DFT results

We ran TASK on a missing oxygen atom near the interface of o-Hf$_{0.5}$Zr$_{0.5}$O$_2$(100) on a-SiO$_2$ (1.9 angstroms inside the SiO$_2$ (amorphous) from interface 1) (remark: one site in one model; the defect moves or rebonds away from this site; a nearby site is lower; a lower state of another sort isn't counted; the same calculation in HSE06 missed its lab check) and found that its E(+2/0) − E$_v$, orthorhombic Hf$_{0.5}$Zr$_{0.5}$O$_2$ is 2.00 eV.
When an O vacancy with 2 N in place of 2 O beside it near the interface of orthorhombic Hf0.5Zr0.5O2(100) on amorphous Al2O3 (0.0 angstroms inside the Al$_2$O$_3$ (amorphous) from interface 1) is calculated with r²SCAN (remark: one site in one model; a metastable level in HSE06; involves a charge at which two N have bonded as N2 or its anion; includes a wider rearrangement of the stack; the same calculation in HSE06 missed its lab check), the E(+5/+4) − E$_v$, orthorhombic Hf$_{0.5}$Zr$_{0.5}$O$_2$ is 1.30 eV, the E(+4/+3) − E$_v$, orthorhombic Hf$_{0.5}$Zr$_{0.5}$O$_2$ is 1.90 eV, the E(+3/+2) − E$_v$, orthorhombic Hf$_{0.5}$Zr$_{0.5}$O$_2$ is 1.15 eV and the E(+2/+1) − E$_v$, orthorhombic Hf$_{0.5}$Zr$_{0.5}$O$_2$ is 3.31 eV.